HSE06-D3(BJ)//r2SCAN+rVV10 with a ωB97M-V cluster correction gives the etch step (*Si)GeCl3 + Cl(g) → *Si• + GeCl4(g) (Cl• breaking the last Ge-Si back bond, from the Ge side) on Si(111) with one H bonded to every outermost Si atom (1.15 nm^2 surface supercell) (remark: r2SCAN+rVV10 missed its lab check on barriers; its electronic state is in doubt; semilocal DFT tends to lower or remove radicals' barriers; the saddle covers only a later part of the step; the saddle covers only part of the step) a reverse activation barrier relative to the adsorbed products of 0.81 eV.
ωB97M-V//r2SCAN+rVV10 with a CCSD(T) cluster correction predicts that the etch step (*NH)(*O)2SiF + H(g) → (*O)2SiHF + *NH• (H• breaking the Si-N back bond, from the Si side; NH in place of one of the site's O neighbours) on α-cristobalite SiO2(101) with 4.9 single silanols per nm² (1.63 nm² cell) (remark: this method missed its lab check on barriers; semilocal DFT tends to lower or remove radicals' barriers; the product is barely a minimum; the saddle may be that of another motion) has a backward reaction barrier of -0.01 eV.